DFT results

With optB88-vdW, we obtain for D022 VPd3 in #139 (+2% equibiaxial strain in (001)) a total magnetic moment per atom of 0.17 μB/atom.
With DFT-HSE06, we obtain for wurtzite MgTe in P63mc (-1.5% biaxial strain in the (0001) plane) (remark: without LO-TO splitting) a highest optical phonon frequency at Γ of 272 cm⁻¹.